Computed values

Q: What does r2SCAN give for Cu substituting for Rh in YbRh2Si2 (space group I4/mmm) (1 in 10)?
A: The substitution energy is 2.03 eV.

Q: What does PBEsol give for a Mg_Zn center in Ru2ZnAl3 (space group P4/mmm) (substitution level 1/4)?
A: The substitution energy is 0.43 eV.

Task: estimate the HSE06 result for Bi substituting for Ta in L12 TaCo3 (space group Pm-3m) (1 in 8).
Answer: substitution energy 2.84 eV

Q: What does PBEsol give for a Ni_Mn center in MnAu4Ag (space group P4/mmm) (substitution level 1/4) (remark: not the ground state)?
A: The substitution energy is 0.36 eV.

Q: What does HSE06 give for a Ba_La center in La2Pd4ZnAl3 (space group C222) (substitution level 1/8) (remark: doubtful: it relaxed to a cell whose proportions differ from the given one's by over 8%)?
A: The substitution energy is 1.21 eV.

Q: What does r2SCAN give for a S_N center in YTaN2 (space group R-3m) (substitution level 1/14)?
A: The substitution energy is 1.86 eV.

Task: estimate the r²SCAN+rVV10 result for an As_Se center (site 4 of 4) in Mg3Pb4S3Se4 (space group Cm) (substitution level 1/12).
Answer: substitution energy 1.94 eV

Task: estimate the GAM result for a Ta_Ge center in Sc5Ge3 (space group P63/mcm) (substitution level 1/12).
Answer: substitution energy 3.59 eV